DFT results

Formula & Symmetry & Case & Method & Remark & Result \\
\hline
Mg2Zn3S5 & Imm2 & - & PET-OMAD-S+D3(BJ) (machine-learned potential) & - & energy of formation -1.11 eV per atom \\
Cs2NbO3F & I4mm & - & PBEsol & - & lowest optical phonon at the zone centre (negative if imaginary) -138.5 cm⁻¹; mean electronic relative permittivity 4.103; long-wavelength refractive index (mean over directions) 2.026; birefringence (extraordinary less ordinary index) -0.310 \\
CoB2O4 & C2/c & - & r2SCAN & not the ground state; doubtful: the run may have ended in a false, metastable or unconverged electronic or spin state; without LO-TO splitting & top optical phonon 1132 cm⁻¹ \\
InB3As4 & P-4m2 & - & HSE06 & without LO-TO splitting & top optical phonon 682 cm⁻¹ \\
La4Hg3Zn & P4/mmm & at 8 GPa & PET-OMat-S (machine-learned potential) & without LO-TO splitting & top optical phonon 141 cm⁻¹ \\
InGa2N3 & Imm2 & +2% biaxial strain in (100), no Poisson relaxation & r2SCAN & - & computed smallest direct gap 0.772 eV \\
TlTeS & P1 & - & r2SCAN & without LO-TO splitting & top optical phonon 330 cm⁻¹ \\
Ba2Bi2O2Te2S & C2/m & - & r2SCAN & - & mean electron mass 0.30 electron masses \\